Calculated properties

With ωB97M(2) with measured sublimation enthalpies and rev-vdW-DF2's formation energy of the solid, we obtain for the reaction Mo(C6H6)2(g) + 4 SiH2I2(g) → MoSi2(s) + 2 C6H6(g) + 2 SiI4(g) + 4 H2(g) (remark: the same calculation in ωB97M-V missed its lab check) an enthalpy of reaction at 298 K of -3.03 eV. Calculations on dissociative electron ionization of gas-phase MoO2Cl2(thf) in which the charge goes to the released oxolane, with neutral MoO2Cl2 and 2 outgoing electrons (thf: tetrahydrofuran) with B2GP-PLYP-D3(BJ)//ωB97X-D3(BJ) (remark: not checked against measurements) yield a minimum energy thermochemically required for the reaction at 0 K of 9.98 eV. With optB88-vdW//rev-vdW-DF2, we obtain for the reaction 2/11 Co(s) + Zn(C2H5)2(g) → 1/11 Co2Zn11(s) + 3/2 C(s) + 5/2 CH4(g) (remark: this method missed its lab check, putting depositions too far uphill) an electronic energy of reaction of -2.36 eV, a ΔG_rxn (200 °C, each gas at 1 bar) of -3.12 eV, a ΔG_rxn (300 °C, each gas at 1 bar) of -3.26 eV and a ΔG_rxn (400 °C, each gas at 1 bar) of -3.39 eV. With ωB97M-V/SMD//B3LYP-D4, we obtain for the oxidation of the Ge–Si bond in GeH3-SiH3 (a cluster model of SiGe) by aqueous H2O2 in the presence of HCl (1 mol dm⁻³ preassociated etchant, 3 further water molecules treated explicitly, oxidation in one elementary step) (remark: this method missed its lab check) a reactant complex (RC) electronic energy relative to infinitely separated reactants of -18.8 kJ mol⁻¹, an electronic energy of the transition state relative to the separated reactants (Ge-O forms, Si-O forms, Ge-Si breaks, O-O breaks and 2 H transfers) of 88.9 kJ/mol and an electronic energy of the product complex relative to the isolated reactants of -461.3 kJ mol⁻¹. With a mean-field microkinetic model on rev-vdW-DF2 (worse than guessing on published processes), we obtain for thermal ALD of NiSi on Ni/Si-terminated NiSi(111) from Ni(dmap)2, then SiH2Cl2 (doses: 10 Pa for 2 s then 100 Pa for 10 s, with 5 s purges, dmap: 1-dimethylamino-2-propoxide) (remark: this model missed its lab check; the precursor already loosens a ligand as it lands; the model has no sink for the precursor's carbon, so any that stays limits growth; some by-products' volatility is assumed; saturation is unsure, as dense layers rebuild the surface; no growth of NiSi, with solid SiO2 favoured; that may be false, as this functional puts deposition too far uphill; not yet steady) a net Ni growth per cycle at 400 °C of 0.0096 atoms/nm² and a net Si growth per cycle at 400 °C of 0.0057 atoms/nm². With DD-PBE0 on HSE06 geometries, we obtain for Ru on the Al site (RuAl) in alpha-aluminum(III) oxide (charge 0, spin 1/2, about C3 symmetry, nucleus: Al with 6 O at 1.85 to 1.97 Å, 2.81 Å from the atom with the most spin, mean of 3 alike) a ²⁷Al quadrupolar coupling constant of -1.67 MHz and a site spin magnetisation (Voronoi-cell integration) of 0.001 electrons. With PBEsol ΔSCF on r²SCAN+rVV10 geometries, we obtain for a C atom (bonded to 3 H and C; one of 6 alike) of intact adsorbed SiH2(NHtBu)2 on fluorinated (-111) facet of m-HfO2 (θ_F = 18.3 nm⁻²) (surface coverage 0.76 nm⁻²) (remark: its lab check passed, but had no case like this; the surface is metastable, as it has a lower form; a bond of the surface opens) a C 1s binding energy (referenced to the vacuum level of the adsorbate-free surface, calibrated to one measured line) of 289.97 eV. With transition-state theory with Eckart tunneling on CCSD(T)//ωB97X-D3(BJ), we obtain for the gas-phase ligand exchange TaHBr4 + SiH4 → TaH2Br3 + SiH3Br (remark: not checked against measurements; its basis overbinds saddles with such heavy atoms, so the barrier is probably too low) a log10 of the high-pressure-limit rate constant (cm³ molecule⁻¹ s⁻¹) at 100 °C of -25.4, a log10 of the high-pressure-limit rate constant (cm³ molecule⁻¹ s⁻¹) at 200 °C of -22.9, a log10 of the high-pressure-limit rate constant (cm³ molecule⁻¹ s⁻¹) at 300 °C of -21.2 and a log10 of the high-pressure-limit rate constant (cm³ molecule⁻¹ s⁻¹) at 400 °C of -20.0. Calculations on an O vacancy near the interface of Al2O3 on 4H-SiC(0001) (0.5 Å into the amorphous Al2O3 from interface 2, the C face, (000-1), of 4H-SiC against Al2O3, total charge +1, reaction: H in the O vacancy → the vacancy + H on a nearby anion) with HSE06 + transition-state theory with a kT/h prefactor (remark: one path at one site in one model; the products have a lower arrangement; not checked against measurements) yield a log10(k_reverse [s⁻¹]) at 125 °C, incl. ZPE of 8.6 and a log10(k_reverse [s⁻¹]) at 400 °C, incl. ZPE of 10.6. With CCSD(T)//ωB97X-D3(BJ), we obtain for the gas-phase reaction e + As(CF3)2 → CF3⁺ + As(CF3) + 2e (remark: not checked against measurements) a minimum energy thermochemically required for the reaction at 0 K of 11.46 eV. Calculations on a 3-atom Re cluster on 4H-SiC(0001), with one H on each top Si atom (lowest form found, including any reaction with the surface) with r²SCAN+rVV10 (remark: this method missed its lab check; it reacts with the surface, and a lower structure may well be missing) yield a −E_form per atom of the adsorbed cluster, relative to isolated adatoms (positive = stable) of 1.44 eV, a per-atom energy with the bulk metal as zero of 3.38 eV and a per-atom atomization energy of the supported cluster, to free atoms and the bare surface of 4.58 eV. With HSE06 on r²SCAN geometries, we obtain for an In atom (with a share of the trapped electrons; neighbours O at 2.07, 2.21, 2.27 and 2.46 Å; nearest metal Zn at 2.55 Å; 1.76 Å from the defect) at an O vacancy (charge 0; the missing O was bonded to 1 In and 2 Zn; nearest metals Zn at 1.2 Å, In at 1.8 Å, Zn at 2.5 Å, Zn at 3.3 Å and Zn at 3.3 Å) in amorphous In-Ga-Zn oxide (In:Ga:Zn = 2:1:3) (remark: such values missed their lab check, which had only other elements; a learned potential made the glass; the sign means little, as η is near 1) a ¹¹⁵In C_Q of 414 MHz and a η (EFG) of 0.91. With DFT-PBEsol, we obtain for Pt(111)-supported Nb3 cluster (most stable configuration found, no reaction with the surface) (remark: the same calculation in r2SCAN+rVV10 missed its lab check) a −E_form per atom of the adsorbed cluster, relative to isolated adatoms (positive = stable) of -0.36 eV, an E_detach (one atom to an isolated adatom) of -0.28 eV and a per-atom energy with the bulk metal as zero of 0.43 eV. With r²SCAN with semicore states, we obtain for an O atom (bonded to 2 Ga and 1 Zn at 1.83 to 1.97 Å) in a-Ga-Zn-O (cation ratio Ga:Zn = 1:1) (defect-free quenched configuration #4) (remark: such values missed their lab check; a learned potential made the glass) a ¹⁷O C_Q of 4.71 MHz. Calculations on Zn2SnO4 (P4122), with 12.5% of Sn replaced by W (1.5 × 10^21 cm^-3) (periodic charge-neutral doping, pristine r2SCAN lattice constants, SOC not included) with TASK on r²SCAN geometries (remark: not checked against measurements; one dopant per cell can't show mixed charge states) yield a host-band free-carrier density normalised to the dopant density of 0.00. With G0W0@ωB97X-D3(BJ)//ωB97X-D3(BJ), we obtain for gaseous MoO2Cl(OMe) (name: chloro(methoxo)dioxomolybdenum) (remark: not checked against measurements) an E_B of occupied level 7 (numbered from the HOMO, degenerate levels grouped) of 14.9 eV, an E_B of occupied level 8 (numbered from the HOMO, degenerate levels grouped) of 16.6 eV, an E_B of occupied level 9 (numbered from the HOMO, degenerate levels grouped) of 16.7 eV, an E_B of occupied level 10 (numbered from the HOMO, degenerate levels grouped) of 17.1 eV, an E_B of occupied level 11 (numbered from the HOMO, degenerate levels grouped) of 23.2 eV and an E_B of occupied level 12 (numbered from the HOMO, degenerate levels grouped) of 24.8 eV. Calculations on a Hf–C defect pair (HfZr–CO) in monoclinic zirconium(IV) oxide in No. 14 (-1 charge state, spin-1/2, at the O site with 4 Zr neighbors at an average distance of 2.21 Å, near-C1 symmetry) with r²SCAN on HSE06 geometries (remark: this charge is never the stable one) yield a summed spin population Σρ(C) of 0.68 electrons, a summed spin population Σρ(Hf) of 0.00 electrons, a summed spin population Σρ(O) of 0.19 electrons and a summed spin population Σρ(Zr) of 0.13 electrons. With r²SCAN+rVV10, we obtain for Ti(OiPr)4 adsorbed on Ge(100)-(2×1), with one OH and one H on each dimer, and every OH on the same side of the row (adsorbed as the whole molecule, 0.39 per square nanometre) (remark: at best metastable, as a reacted form is lower in r2SCAN+rVV10) a shortest bond from adsorbate Ti to surface O of 2.32 Å, a minimum H-bond length, surface O-H···O (H···acceptor distance) of 1.73 Å, a largest change in Ti-O bond length on adsorption of 0.066 Å and a largest change in C-O bond length on adsorption of 0.011 Å. With rev-vdW-DF2//r²SCAN+rVV10, we obtain for the reaction GaCl3(g) → GaCl2* + Cl* (dissociative adsorption; GaCl2 goes to the P atom and Cl to the In atom) at two bonded surface atoms (bare In and bare P) on bare A face of InP(111) reconstructed with 2×2 periodicity (A = 1.80 nm² per surface cell) (remark: r2SCAN+rVV10 missed its lab check on barriers; other bonds change too) a reverse activation energy of 0.69 eV. Calculations on a polar tetragonal (P4mm) PbTiO3(001) slab between the (001) faces of two short-circuited rhodium electrodes (16 cation planes thick, ending in TiO2 below and PbO above, fcc Rh strained to fit the film, abrupt single-domain model, polarized away from the top interface, at the interface that the polarization points toward) with r²SCAN+rVV10 (remark: not checked against measurements) yield an interlayer spacing between the last cation layer of the film and the first electrode layer of 1.91 Å, a Δz_buckling (first electrode layer) of 0.01 Å, an areal Bader charge density of the nearer half of the electrode of -0.31 e/nm², a mean Bader charge on the outermost oxygen atoms of the film of -1.18 e and a z(outermost O) − z(outermost cations) in the film (z pointing outward) of -0.20 Å. Calculations on the reaction RuO(OH)* → RuO2* + H* on Al/Ru-terminated RuAl(110) with RPBE//rev-vdW-DF2 (remark: this method puts whole depositions too far uphill) yield a reaction energy with each species adsorbed separately of 0.03 eV. With RPBE + transition-state theory with a kT/h prefactor, we obtain for normal Al-O bond near the interface of a-Al2O3 on a-SiO2 (0.1 Å into the amorphous Al2O3 from interface 2, total charge 0, reaction: Al-O + H2 → Al-H + H-O) (remark: one path at one site in one model; the bonds that change differ from those named; more than one step, with one saddle converged; not checked against measurements) a log10 of the ZPE-corrected forward rate constant in s⁻¹ at 125 °C of -8.0, a log10 of the ZPE-corrected forward rate constant in s⁻¹ at 400 °C of 0.8, a log10(k_reverse [s⁻¹]) at 125 °C, incl. ZPE of 1.1 and a log10(k_reverse [s⁻¹]) at 400 °C, incl. ZPE of 6.1. Calculations on gaseous NiH(iPr-amd) (name: (N,N'-diisopropylacetamidinato)hydridonickel) with G0W0@ωB97X-D3(BJ)//ωB97X-D3(BJ) (remark: not checked against measurements) yield an E_B of occupied level 19 (numbered from the HOMO, degenerate levels grouped) of 12.4 eV, an E_B of occupied level 20 (numbered from the HOMO, degenerate levels grouped) of 12.5 eV, an E_B of occupied level 21 (numbered from the HOMO, degenerate levels grouped) of 12.5 eV, an E_B of occupied level 22 (numbered from the HOMO, degenerate levels grouped) of 12.5 eV, an E_B of occupied level 23 (numbered from the HOMO, degenerate levels grouped) of 12.7 eV and an E_B of occupied level 24 (numbered from the HOMO, degenerate levels grouped) of 12.7 eV. With HSE06 ΔSCF on r²SCAN geometries, we obtain for a Zn atom (neighbours O at 1.89, 1.98, 2.04 and 2.07 Å; nearest metal Ga at 2.70 Å; 3.66 Å from the defect) at an O vacancy (charge +2; the missing O was bonded to 2 In and 1 Ga; nearest metals In at 2.3 Å, In at 2.3 Å, Ga at 3.2 Å, Ga at 3.3 Å and Ga at 3.3 Å) in amorphous In-Ga-Zn oxide (In:Ga:Zn = 1:1:2) (remark: not checked against measurements; a learned potential made the glass; includes a lasting rearrangement of the glass; without the cell's charged background, about 0.2 eV higher per unit of positive charge) a core-electron binding energy shift ΔCEBE of Zn 2p from the Zn mean in the defect-free film of -0.13 eV. With DFT (LDA), we obtain for anatase TiO2 with 2 Nd for Ti and 1 O vacancy in 12 formula units (lowest arrangement found, stress-free, space group P1, the ideal anatase cell's axes a ≤ b) (remark: the same calculation in r2SCAN+rVV10 missed its lab check; the anatase cell is partly reconstructed) a soft-mode frequency ω_s in the b direction of 537 cm-1 and a soft-mode fraction of the ionic dielectric tensor component ε_ion,bb of 0.07. With harmonic transition-state theory on rev-vdW-DF2, we obtain for the elementary step NiCl2(ads) → NiCl(ads) + Cl(ads) on N(CH3)2-precovered (3.8 nm⁻²) δ-Ni2Si(100) with Ni termination, indexed in the b < a < c setting (in-plane cell area 1.05 nm²) (remark: this method missed its lab check on clean surfaces' barriers; the layer rearranges into a higher form than its reference, and a lower one may exist; the surface itself rearranges) a 300 °C reverse rate constant per site at unit coverages, log10(k/s⁻¹) of 8.9. Calculations on monolayer AgAlP2Se6 with a CuInP2S6-type structure (P up, relaxed from a polar starting geometry) with r²SCAN+rVV10 (remark: it has no polar well) yield a lattice const. of 6.346 Å. Calculations on the transition state of the gas-phase protolysis TaH2Cp2(OH) + H2O → TaHCp2(OH)2 + H2 (S = 0 pathway) with ωB97X-D3(BJ) yield an interatomic distance R(Ta-H) of the cleaving bond of 1.96 Å, a Ta-H Mayer bond order (breaking bond) of 0.49, an interatomic distance R(H-O) of the cleaving bond of 1.32 Å, a H-O Mayer bond order (breaking bond) of 0.35, a forming Ta–O bond length of 2.20 Å and a Mayer bond order of the incipient Ta···O bond of 0.55. Calculations on a wurtzite Al0.67Sc0.33N(0001) capacitor with short-circuited Pt(111) electrodes (8 cation planes thick, ordered alloy with zigzag chains of the rarer cation, fcc Pt strained to fit the film, abrupt single-domain model, with Sc in place of all the outermost cations at its top interface, polarized toward the top interface) with PBEsol on r²SCAN+rVV10 geometries (remark: the same calculation in HSE06 missed its lab check; a band edge may be pinned at the Fermi level) yield a Φ_n (P pointing away from the interface) of 1.64 eV, an n-type SBH (polarization into the interface) of 2.65 eV, a p-type SBH (polarization away from the interface) of 1.28 eV and a hole SBH at the interface on the head side of the polarization vector of 0.27 eV. With DFT-r2SCAN, we obtain for La interstitial in a-HfSiO4 (total charge +3, E_F halfway between the band edges, sample mean over cells with the metal at each cell's lowest-energy site) (remark: not checked against measurements; a learned potential made the glass; the glass settled further in some cells) an E_sol (ref. bulk La) of -5.08 eV and an E_sol vs. isolated La atom of -9.01 eV. Calculations on an O atom (bonded to 3 In and 1 Zn; 2.85 Å from the defect) at interstitial H (charge -1; as a hydroxyl; nearest metals In at 2.4 Å, In at 2.5 Å, Zn at 2.6 Å, In at 2.7 Å and In at 2.8 Å) in a-In-Zn-O (cation ratio In:Zn = 2:1) with DFT-r2SCAN (remark: such values missed their lab check; a learned potential made the glass; it may ionize in a larger cell; metals trap two of the electrons, and in HSE06 such forms are almost never as stable as charge +1; includes a lasting rearrangement of the glass) yield a ¹⁷O C_Q of -2.62 MHz and a η (EFG) of 0.25. Calculations on an F atom (in F5Mo; bonded to Mo, and to Cu of the surface; F-Mo 2.04 Å, F-surface Cu 2.09 Å; one of 2 alike) of the adsorbed product of the step MoF6 → MoF5* + F* on bare (111)-oriented copper surface (surface coverage 1.14 nm⁻²) with r²SCAN+rVV10 (remark: may be in another magnetic state; the product may have lower forms) yield a perpendicular height above the outermost heavy atom of the adsorbate-free substrate of 2.0 Å.